Simulation summary

Fm-3m Pb(110) with a Pm-3m YZn(110) overlayer / r2SCAN+rVV10 / work of separation 1.81 J/m² / shortest distance across 2.71 Å / contact potential -0.110 eV
Pnma Co2Si(100) with a P6_3/m Nb3Se4(10-10) overlayer / r2SCAN+rVV10 / work of separation 2.42 J/m² / shortest distance across 2.27 Å / contact potential -0.485 eV
Fm-3m CaO(100) with a Fm-3m NdSb(100) overlayer / r2SCAN+rVV10 (remark: this method failed a lab check: work of separation) / work of separation 0.566 J/m²
P6/mmm FeSn(0001) with a P6_3/mmc Ti3AlC2(0001) overlayer / r2SCAN+rVV10 / work of separation 4.41 J/m² / shortest distance across 2.55 Å / contact potential 0.0460 eV
P21/m Nb2Se3(10-1) on Pnnm Pd2B(010) / r2SCAN+rVV10 / work of separation 1.05 J/m² / shortest distance across 2.46 Å / contact potential 0.262 eV
P-3m1 La2O2S(0001) with a C2/m Pt3Si(110) overlayer / r2SCAN+rVV10 (remark: this method failed a lab check: work of separation) / work of separation 1.40 J/m²
Fm-3m Cu(111) on I4/mmm Ba2PbO4(001) / r2SCAN+rVV10 (remark: this method failed a lab check: work of separation) / work of separation 1.09 J/m²
P-3m1 Sb2Te(0001) with a Fm-3m Al(111) overlayer / r2SCAN+rVV10 / work of separation 0.677 J/m² / shortest distance across 2.78 Å / contact potential -0.228 eV
Pnma LaAsTe(101) with a F-43m InSb(100) overlayer / r2SCAN+rVV10 / work of separation 0.620 J/m² / shortest distance across 2.85 Å / interface dipole 0.632 eV
I4/mmm TiGa3(001) with a Fm-3m Al(100) overlayer / r2SCAN+rVV10 / work of separation 2.92 J/m² / shortest distance across 2.59 Å / contact potential 0.0190 eV
P21/m HfSe3(001) on F-43m ScNiSb(110) / r2SCAN+rVV10 / work of separation 1.02 J/m² / shortest distance across 2.40 Å / interface dipole 0.687 eV
I23 Bi12GeO20(100) with a R-3m BaGeF6(10-10) overlayer / r2SCAN+rVV10 / work of separation 0.423 J/m² / shortest distance across 2.63 Å / interface dipole 0.200 eV